## SnGe2Si5 (space group Pmm2), -3.6% biaxial strain in the (100) plane, other dimensions held
DFT (r2SCAN) results
energy relative to the unstrained cell: 39.89 meV/atom
mean in-plane stress, positive in tension: -8.391 GPa

## IGZO (space group #160), under biaxial strain of -3% in the (0001) plane, other dimensions fixed
SevenNet-0 (machine-learned potential) results
energy relative to the unstrained cell: 25.96 meV/atom
mean in-plane stress, positive in tension: -12.27 GPa

## MnPt8 (space group #139), +6.75% shear deformation between [100] and [001]
MACE-MPA-0 (machine-learned potential) results
energy relative to the unstrained cell: 20.21 meV/atom
shear stress: 6.247 GPa

## LiSrP (space group #187), under biaxial strain of +2.4% in the (11-20) plane, other dimensions fixed
DFT (r2SCAN) results
energy relative to the unstrained cell: 8.775 meV/atom
mean in-plane stress, positive in tension: 2.449 GPa

## Pb3Sn2SeTe4 (space group #107), uniaxial strain ∥ [100]: +2.4%
PET-OMAD-S (machine-learned potential) results
energy relative to the unstrained cell: 1.830 meV/atom
uniaxial stress, positive in tension: 0.786 GPa

## GaAlP2 (space group #156), uniaxial strain ∥ [11-20]: +2%
GFN1-xTB (tight binding) results
energy relative to the unstrained cell: 2.660 meV/atom
uniaxial stress, positive in tension: 1.942 GPa

## Ba3In2O6 (space group I4/mmm), +1.5% shear strain between [110] and [001]
PET-MAD-S 1.6 (machine-learned potential) results
energy relative to the unstrained cell: 0.526 meV/atom
shear stress: 0.648 GPa

## rock-salt tantalum carbide (space group #225), biaxial ε_∥ = +1.6%, (110) plane
PET-OMat-S (machine-learned potential) results
energy relative to the unstrained cell: 10.03 meV/atom
mean in-plane stress, positive in tension: 8.755 GPa

## CdZn2Te3 (space group Cc), +0.75% biaxial strain in the (001) plane
bond-order (force field) results
energy relative to the unstrained cell: 0.947 meV/atom
mean in-plane stress, positive in tension: 0.677 GPa

## RuNi2Cu (space group #187), uniaxial strain ∥ [1-100]: -0.75%
MACE-MPA-0 (machine-learned potential) results
energy relative to the unstrained cell: 0.476 meV/atom
uniaxial stress, positive in tension: -1.687 GPa

## Ti2ZrNi4Sb4 (space group I-42m), +1.5% shear strain between [100] and [001]
PET-OMat-S (machine-learned potential) results
energy relative to the unstrained cell: 0.694 meV/atom
shear stress: 0.776 GPa

## NaFeS3 (space group #148), biaxial ε_∥ = +2%, (0001) plane
WC results
energy relative to the unstrained cell: 6.169 meV/atom
mean in-plane stress, positive in tension: 2.595 GPa

## ScInAl2N4 (space group P2/m), +2% biaxial strain in the (001) plane, other dimensions held
OFR2 results
energy relative to the unstrained cell: 13.29 meV/atom
mean in-plane stress, positive in tension: 10.39 GPa

## GaPbIO6 (space group P312), -0.5% biaxial strain in the (0001) plane
SCAN results
energy relative to the unstrained cell: 0.737 meV/atom
mean in-plane stress, positive in tension: -1.324 GPa

## Mg5ZnO6 (space group #155), biaxial ε_∥ = -1%, (0001) plane
OFR2 results
energy relative to the unstrained cell: 2.011 meV/atom
mean in-plane stress, positive in tension: -2.840 GPa

## Y3InN (space group Pm-3m), +1.5% biaxial strain in the (001) plane
PET-OMat-S (machine-learned potential) results
energy relative to the unstrained cell: 5.867 meV/atom
mean in-plane stress, positive in tension: 2.703 GPa